Within DD-RSH-CAM, O vacancy in bridgmanite (MgSiO3) (space group Pnma) (site 8d at 0.2 0.55 0.7) is found to have a transition level ε(+2/+1) measured from the VBM of 5.46 eV, a transition level ε(+2/+1) measured down from the CBM of 4.42 eV, a transition level ε(+1/0) measured from the VBM of 5.64 eV, a transition level ε(+1/0) measured down from the CBM of 4.23 eV, a transition level ε(0/−1) measured from the VBM of 8.01 eV and a transition level ε(0/−1) measured down from the CBM of 1.86 eV.
A vacant Ca site in ordered Sr$_{0.75}$Ca$_{0.25}$O (space group Cmmm) was studied in r2SCAN with HSE06 band edges, where its PL FWHM (300 K, electron capture, initial charge -1) equals 0.50 eV.